Simulation summary

## Ca₆ZrSe₈ (Fm-3m, no. 225), under biaxial strain of -0.75% in the (001) plane
DD-r2SCANH results
calculated smallest direct gap: 3.129 eV

## Sb₂Se₃ (antimony selenide) (R-3c, no. 167)
PET-MAD-S 1.6 (machine-learned potential) results
lowest zone-centre optic mode frequency (negative when imaginary): -29.41 1/cm

## MgHgZn2S4 (R3m)
r²SCAN results
remark: without LO-TO splitting
highest optical phonon frequency at Γ: 383 1/cm

## W₂Re (Cmmm, no. 65)
HSEsol results
remark: without LO-TO splitting
highest optical phonon frequency at Γ: 216 1/cm